First-principles data

* BN (F4̄3m), W on the B site, defect charge +1, spin moment 2 μ_B, concentration 1·10²⁰ cm⁻³, neglecting scattering by free electrons and holes: r2SCAN + T-matrix and Boltzmann transport (remark: this method missed its lab check on dopants that give free carriers; the defect's scattering is probably a little low; leaves out scattering by the defect's spin or reorientation) average inverse relaxation time for phonon-defect scattering at 3 THz 56 ns⁻¹, average inverse relaxation time for phonon-defect scattering at 4 THz 1000 ns⁻¹, average inverse relaxation time for phonon-defect scattering at 6 THz 48 ns⁻¹, average inverse relaxation time for phonon-defect scattering at 8 THz 46 ns⁻¹, average inverse relaxation time for phonon-defect scattering at 12 THz 82 ns⁻¹, average inverse relaxation time for phonon-defect scattering at 16 THz 120 ns⁻¹
* β-Ga2O3 (C2/m), N on O's site, threefold (two tetrahedral Ga neighbors) O site, neutral, 1 unpaired electron, 1e20 defects/cm³: HSE06 (partly with r2SCAN force constants) + T-matrix and Boltzmann transport (remark: the same calculation in r2SCAN missed its lab check; leaves out scattering by the defect's spin or reorientation) average inverse relaxation time for phonon-defect scattering at 1.5 THz 0.086 ns⁻¹, average inverse relaxation time for phonon-defect scattering at 2 THz 0.30 ns⁻¹, average inverse relaxation time for phonon-defect scattering at 3 THz 1.3 ns⁻¹, average inverse relaxation time for phonon-defect scattering at 4 THz 6.1 ns⁻¹, average inverse relaxation time for phonon-defect scattering at 6 THz 18 ns⁻¹